V_N defect in the interface region of Si3N4 on Si(111), 3-coordinated site (all Si) in amorphous Si3N4, 2.9 Å away from interface 2; DFT-HSE06 (remark: one site in one model); net spin moment (charge state +1) 0.00 μB; shortest distance across the vacancy, Si-Si (charge state +1) 2.31 Å
N on O's site with added F near the interface of amorphous SiO2 on amorphous InGaZnO4 (model 2), 1.5 Å into the amorphous InGaZnO4 from interface 1; DFT-HSE06 (remark: one site in one model); net spin moment (charge state +2) 2 μB; largest Hirshfeld spin of one atom, on N (charge state +2) 1.03 μB
interstitial H near the interface of amorphous HfO2 on amorphous InGaZn4O7, 1.1 Å into the amorphous HfO2 from interface 1, bonded to 1 O at charge +1, bonded to 1 Hf + 1 Zn at charge -1; DFT-HSE06 (remark: one site in one model; its depth differs with its charge); net spin moment (charge state -1) 0.00 μB; length of the H atom's shortest bond, to Zn (charge state -1) 1.642 Å; intrinsic atomic orbital (IAO) charge of the H atom (charge state -1) -0.45 e
H_i near the a-Al2O3/a-InGa3Zn2O8 interface, 0.6 Å from interface 1 in a-InGa3Zn2O8, bonded to 1 O for q = +1 and to 1 Zn for q = -1; DFT-HSE06 (remark: one site in one model); net spin moment (charge state +1) 0.00 μB; length of the H atom's shortest bond, to O (charge state +1) 0.969 Å; intrinsic atomic orbital (IAO) charge of the H atom (charge state +1) 0.38 e
an N vacancy near the interface of Al2O3 on Al0.25Ga0.75N(0001), 6.1 Å into the Al0.25Ga0.75N from interface 2, the N face, (000-1), of Al0.25Ga0.75N against Al2O3, at a site bonded to 1 Al + 3 Ga; DFT-HSE06 (remark: one site in one model); net spin moment (charge state +2) 1 μB; shortest distance across the vacancy, Al-Ga (charge state +2) 3.50 Å; largest Hirshfeld spin of one atom, on Ga (charge state +2) 0.15 μB
interface-adjacent O vacancy in the SiO2/4H-SiC(11-20) heterostructure, 2-coordinated site (all Si) in amorphous SiO2, 2.2 Å away from interface 2; DFT-HSE06 (remark: one site in one model); net spin moment (charge state +2) 0.00 μB; shortest distance across the vacancy, Si-Si (charge state +2) 4.34 Å
vacancy of Se beside a vacancy of Se across the layer in free-standing monolayer 2H-MoSe2; DFT-HSE06 (remark: such sites, shapes and spins missed their lab check); net spin moment (charge 0) 0.0 μB; net spin moment (charge -1) 1 μB
an O vacancy with added N near the interface of amorphous Al2O3 on amorphous InGaZn4O7, 2.2 Å into the amorphous InGaZn4O7 from interface 1; DFT-HSE06 (remark: one site in one model); net spin moment (charge state -1) 0.00 μB; length of the N atom's shortest bond, to Zn (charge state -1) 1.875 Å; intrinsic atomic orbital (IAO) charge of the N atom (charge state -1) -1.84 e
a Si dangling bond (backed by three Si) near the interface of HfO2/nitrided SiO2 on Si(001), 0.5 Å into the Si from interface 4, the lower (001) face of Si against SiO2; DFT-HSE06 (remark: one site in one model); net spin moment (charge state +1) 0.00 μB; length of the Si atom's shortest bond, to Si (charge state +1) 2.306 Å; intrinsic atomic orbital (IAO) charge of the Si atom (charge state +1) 0.23 e
Ge dangling bond (backed by two Ge and one O) with P in place of the Ge near the interface of HfO2 on Ge(001), 0.3 Å inside the Ge from interface 2, where its bottom (001) surface meets HfO2; DFT-HSE06 (remark: one site in one model); net spin moment (charge state 0) 0.00 μB; length of the P atom's shortest bond, to O (charge state 0) 1.688 Å; intrinsic atomic orbital (IAO) charge of the P atom (charge state 0) 0.45 e
O vacancy near the SiO2/Si3N4 interface, 2-coordinated site (all Si) in amorphous SiO2, 0.2 Å away from interface 2; DFT-HSE06 (remark: one site in one model); net spin moment (charge state 0) 0.00 μB; shortest distance across the vacancy, Si-Si (charge state 0) 2.30 Å
an O vacancy with added N near the interface of orthorhombic Hf0.5Zr0.5O2(100) on amorphous SiO2, 0.3 Å into the orthorhombic Hf0.5Zr0.5O2 from interface 1; DFT-HSE06 (remark: one site in one model); net spin moment (charge state +2) 1 μB; length of the N atom's shortest bond, to O (charge state +2) 1.329 Å; intrinsic atomic orbital (IAO) charge of the N atom (charge state +2) -0.34 e; largest Hirshfeld spin of one atom, on N (charge state +2) 0.55 μB
H interstitial near the Al2O3/4H-SiC(0001) interface, 4.8 Å into the 4H-SiC from interface 2, the C face, (000-1), of 4H-SiC against Al2O3, bonded to 1 C + 1 Si at charge +1, bonded to 3 Si at charge -1; DFT-HSE06 (remark: one site in one model); net spin moment (charge state 0) 1 μB; intrinsic atomic orbital (IAO) charge of the H atom (charge state 0) 0.01 e; largest Hirshfeld spin of one atom, on H (charge state 0) 0.27 μB
O vacancy–Cl complex near the amorphous Al2O3/bixbyite In2O3(001) interface, z = 0.1 Å into amorphous Al2O3, with z = 0 at interface 1; DFT-HSE06 (remark: one site in one model); net spin moment (charge state +1) 0.00 μB; length of the Cl atom's shortest bond, to Al (charge state +1) 2.23 Å; intrinsic atomic orbital (IAO) charge of the Cl atom (charge state +1) -0.06 e
a Si vacancy near the interface of pseudomorphic Si0.75Ge0.25 on Si(001), 2.1 Å into the Si0.75Ge0.25 from interface 1, at a site bonded to 4 Si; DFT-HSE06 (remark: one site in one model); net spin moment (charge state 0) 0.00 μB; shortest distance across the vacancy, Si-Si (charge state 0) 2.88 Å
H interstitial near the interfaces of a Hf0.5Zr0.5O2/SiO2/Si(001) gate stack, 4.8 Å into the amorphous Hf0.5Zr0.5O2 from interface 2, the first interface of SiO2 with Hf0.5Zr0.5O2, bonded to 1 O at charge +1, bonded to 1 Hf + 2 Zr at charge -1; DFT-HSE06 (remark: one site in one model); net spin moment (charge state +1) 0.00 μB; length of the H atom's shortest bond, to O (charge state +1) 0.979 Å; intrinsic atomic orbital (IAO) charge of the H atom (charge state +1) 0.38 e